Simulation summary

Calculations on a Bi substitutional on Te (Bi_Te) (next to 3 Ti) in a sheet of TiPtSe₂Te₂ (1-in-8 replacement) with PBEsol yield an a-axis lattice constant of 3.788 Å, a geometric thickness (center to center of the outermost atoms) of 8.581 Å, a mean dopant-site bond length (CN = 3) of 2.938 Å and a ΔA_atom/A_atom of 0.521 %.
Calculations on the neutral Ag vacancy (V_Ag) (next to 8 Ag and 4 Zn) in tetragonal MgAg₆Zn (P4/mmm, tetragonal) (32-atom supercell) with LDA yield a DOS within ~0.4 eV of EF of 0.289 states/eV per atom.
Calculations on the neutral Te vacancy (V_Te) (site 1 of 4) in a sheet of MoTe₄Br (36-atom supercell) with HSE06@PBE yield a VBM depth below vacuum of 5.22 eV.
Calculations on Ga2TeSe (P-3m1) with r2SCAN+D3(BJ) yield an electron band mass of 0.29 mₑ.
With PBE, we obtain for the (11-20) surface of SrAu2 (P6/mmm) (12.0 Å film) a work function φ of 3.53 eV.
Calculations on the (010) surface plane of monoclinic Sc₃InN₄ (C2/m, monoclinic) (t_film = 4.8 Å) with PBE yield a work function φ of 3.77 eV.
With PBEsol, we obtain for a B substitutional on C (B_C) in rhombohedral ZrNbCN (R3m, rhombohedral) (25% B doping) an a-axis lattice constant of 3.198 Å, a c lattice constant of 15.75 Å, a mean dopant-site bond length (CN = 6) of 2.271 Å and a relative change in volume per atom of 1.216 %.
Calculations on the (001) surface plane of B20 nickel monosilicide (t_film = 4.5 Å) with SevenNet-l3i5 (machine-learned potential) yield a surface energy of 0.90 J/m^2.
Calculations on the (11-20) surface of Al2CS (R3m) (8.6 Å film) with HSE06 yield a theoretical band gap Eg of 1.33 eV.
With PBEsol, we obtain for tetragonal TaWMo₁₀ (I4/mmm, tetragonal) a volume per atom of 15.5 A^3/atom.
Calculations on a (10-11) film of Te (about 15 Å thick) with PBEsol yield an a-axis lattice constant of 4.297 Å, a unit-cell parameter b of 14.04 Å, an average nearest-neighbor distance ⟨dNN⟩ of 2.821 Å and a geometric thickness (center to center of the outermost atoms) of 15.33 Å.
Calculations on the (101̄0) surface plane of trigonal Zr₂NbC₂N (P3̄m1, trigonal) (t_film = 5.6 Å) with AM05 yield a work function φ of 3.38 eV.
Calculations on a slab model of the (101̄0) surface of nickel ditelluride (thickness ≈ 10 Å, Cl substituted for the outermost Te) with PBEsol yield a work function φ of 5.51 eV.
With PBE+D3(BJ), we obtain for a 2D form of monoclinic HfVSe₄ (C2/m, monoclinic) (2 layers thick) an average nearest-neighbor distance ⟨dNN⟩ of 2.551 Å, a geometric thickness (center to center of the outermost atoms) of 9.266 Å and a mean layer spacing of 6.008 Å.
With HSE06@PBE, we obtain for the (110) surface of thortveitite-type Cd2As2O7 (C2/m) (16.7 Å film) a theoretical direct band gap of 3.645 eV.
Calculations on WMo3SSe7 (Cm) with r2SCAN+D3(BJ) yield a theoretical band gap Eg of 1.00 eV.
Calculations on orthorhombic barium sulphite (Pnma, orthorhombic) with SevenNet-l3i5 (machine-learned potential) yield a θD^el of 266.6 K.
Calculations on monoclinic Ta₅Sb₃As (Cm, monoclinic) with PBEsol yield an enthalpy of formation of -0.29 eV per atom.
With HSE06, we obtain for a 2D form of Sn₅GeS₃Se₃ (remark: doubtful: the step to a band edge, which was taken from another method's bands, may not hold here) a VBM depth below vacuum of 4.60 eV.
Calculations on the (100) surface plane of FeB-type hafnium monosilicide (Pnma, orthorhombic) (t_film = 6.9 Å) with optB88-vdW yield a DOS within ~0.2 eV of EF of 0.498 states/eV per atom.
With PBE, we obtain for the (100) surface plane of monoclinic Na₄PdPtAs₄ (C2/m, monoclinic) (t_film = 6.8 Å) (remark: doubtful) a DOS within ~0.2 eV of EF of 0.157 states/eV per atom.
With PBEsol, we obtain for a S substitutional on N (S_N) (site 1 of 3) in monoclinic Hf₃CN₂ (P2/m, monoclinic) (1-in-8 replacement) an energy of substitution of 2.62 eV.
Calculations on CeIr3 (R-3m) with PBEsol yield an enthalpy of formation of -0.54 eV per atom.
Calculations on triclinic Cs₄H₄Se₃SO₁₆ (P1, triclinic) with SevenNet-0 (machine-learned potential) yield an isotropic aggregate VS of 1.245 km s⁻¹ and a θD^el of 155.4 K.